Simulation summary

| Formula | Case | Theory | Remark | C_Q(¹¹⁵In) [MHz] |
|---|---|---|---|---|
| a-InGaZnO4 (low density, 5.53 g/cc) | In atom (bonded to 5 O at 2.10 to 2.17 Å), pristine structure from quench run 2 | LAK on r²SCAN geometries | such values missed their lab check, which had only other elements; a learned potential made the glass; the sign means little, as η is near 1 | 216 |